At the HSE06 level, the (101) surface of La5Ag4Cu in P4/mmm (3.6 Å film) shows a work function of 3.16 eV.
At the LDA level, a Zr$_{4}$Mg$_{5}$(110) slab in I4/mmm (13.9-Å-thick slab) (remark: doubtful: it includes the strain energy of another functional's geometry) shows a surface energy σ of 1.98 J/m^2.
At the PBEsol level, a V$_{3}$AsN(110) slab in Cmcm (5.9-Å-thick slab) shows a DOS within ~0.2 eV of E$_{F}$ of 0.856 states/eV per atom.
According to PBEsol, $\mathrm{B_{Ge}}^{0}$ in Ir$_{3}$Sc$_{3}$BGe$_{2}$ in P31m (27 atoms per supercell, pure elements as reference) has a defect formation enthalpy ΔH$_{f}$ of 1.13 eV.
According to optB88-vdW, hexagonal InGaO3 in P63/mmc has a calculated maximum gap around the Fermi energy of 1.613 eV and a calculated ε(lowest unoccupied) − ε(highest occupied) of 1.613 eV. When InGaO3 (β-Ga2O3 type, C2/m) is measured, the band gap is 3.3 eV (approximate).
According to rVV10, Bi substituting for Se (site 2 of 5) in Pt5SSe5Te4 in P3m1 (1 in 15) has a DOS within ~0.4 eV of E$_{F}$ of 0.353 states/eV per atom.
At the r2SCAN level, $\mathrm{Be_{Ga}}$ in corundum-type Ga$_{2}$O$_{3}$ (substitution level 1/16) shows a unit-cell parameter a of 4.958 Å, a lattice parameter c of 13.53 Å, a doped-site bond distance d$_{avg}$, averaged over the 6 nearest neighbours of 2.197 Å and a lattice volume change on a per-atom basis of -0.414 %.
According to PBEsol, $\mathrm{V_{Ni}}^{0}$ (5-fold site) in AlNi$_{3}$Ca$_{2}$Si$_{4}$ in P$\bar{4}$m2 (30 atoms per supercell, pure elements as reference) has a defect formation enthalpy ΔH$_{f}$ of 1.95 eV.
At the PBEsol level, the (001) surface of MgLa2 in Cmcm (8.6 Å film) (remark: doubtful: the cells may differ in a second way, such as a distortion that only some of them made, so their differences needn't come from the stated change) shows a surface energy σ of 0.86 J/m^2.
According to PBEsol, $\mathrm{V_{Ba}}^{0}$ in IrPtBaGe$_{2}$ in I$\bar{4}$m2 (25 atoms per supercell, pure elements as reference) has a defect formation enthalpy ΔH$_{f}$ of 2.67 eV.
According to r2SCAN+rVV10, a Co$_{2}$IrW(110) slab in Cmcm (9.1-Å-thick slab) has a magnetic moment per atom of 0.60 μB per atom.
According to HSE12s, the (100) surface of BiSb3Te6 in Imm2 (8.7 Å film) (remark: doubtful) has a DOS within ~0.2 eV of E$_{F}$ of 0.277 states/eV per atom.